When a P atom occupying a Si lattice site (P_Si) in beta-Si₃N₄ [P6₃/m, #176] (charge 0, spin 1/2, about C1 symmetry, nucleus: N with 1 P at 1.67 Å and 2 Si at 1.74 to 1.76 Å, 1.67 Å from the atom with the most spin) is calculated with HSE06 hybrid DFT (remark: this charge is never the stable one), the ¹⁴N isotropic hyperfine coupling constant is 64.5 MHz, the ¹⁴N anisotropic hyperfine constant b (A∥ = a + 2b) is 3.34 MHz, the ¹⁴N quadrupole coupling constant e²qQ/h is -2.50 MHz, the quadrupole asymmetry parameter is 0.71, the atomic spin population (Voronoi partitioning) is 0.096 electrons and the s-projected spin magnetization within the atom's PAW sphere is 0.020 electrons. We ran PBE0-D3(BJ)//ωB97X-D3(BJ) on the gas-phase dissociative electron attachment e⁻ + CH2(SiCl3)2 → SiCl3CH2⁻ + SiCl3 (parent molecule: bis(trichlorosilyl)methane) (remark: not checked against measurements) and found that its thermodynamic threshold energy at 0 K is 1.75 eV.